ScHfS$_3$ [P$\bar{6}$c2] by r²SCAN -> states at Fermi level with spin-orbit coupling 0.21 per eV per atom, cohesive energy with spin-orbit coupling 5.68 eV/atom
Mn$_3$Pt [Pmmn] by r²SCAN -> states at Fermi level with spin-orbit coupling 0.32 per eV per atom, cohesive energy with spin-orbit coupling 4.19 eV/atom
ZrCo$_6$Sn$_6$ [P6/mmm] by r²SCAN -> states at Fermi level with spin-orbit coupling 0.34 per eV per atom
Ag$_3$Au$_4$In$_2$ [C2/m] by r²SCAN -> states at Fermi level with spin-orbit coupling 0.30 per eV per atom
Rh$_2$TaGa [I4/mmm] by r²SCAN -> states at Fermi level with spin-orbit coupling 0.26 per eV per atom
ScHf$_2$Zn$_2$ [Cmcm] by r²SCAN -> states at Fermi level with spin-orbit coupling 0.56 per eV per atom, cohesive energy with spin-orbit coupling 4.02 eV/atom
Ba$_5$SnI$_4$ [I4/m] by r2SCAN+rVV10 -> states at Fermi level with spin-orbit coupling 0.43 per eV per atom
Ca$_2$IrGa$_6$ [C2/m] by r²SCAN -> states at Fermi level with spin-orbit coupling 0.26 per eV per atom
GdPtAl [Pnma] by r²SCAN -> states at Fermi level with spin-orbit coupling 0.48 per eV per atom
YScSbTe [R3m] by r2SCAN+rVV10 -> states at Fermi level with spin-orbit coupling 0.50 per eV per atom
ScMgHf$_2$N [P4/mmm] by r²SCAN -> states at Fermi level with spin-orbit coupling 0.46 per eV per atom, cohesive energy with spin-orbit coupling 5.28 eV/atom
antiperovskite Co3SnC [Pm-3m] by r²SCAN -> states at Fermi level with spin-orbit coupling 0.33 per eV per atom
Mg$_4$GaSn [C2/m] by r²SCAN -> states at Fermi level with spin-orbit coupling 0.40 per eV per atom
Zr$_6$InSb$_2$ [P$\bar{6}$2m] by r²SCAN -> states at Fermi level with spin-orbit coupling 0.32 per eV per atom
Ti$_3$Pd$_4$Sn [Pmma] by r²SCAN -> states at Fermi level with spin-orbit coupling 0.82 per eV per atom
RhPdSb [P4/nmm] by r²SCAN -> states at Fermi level with spin-orbit coupling 0.17 per eV per atom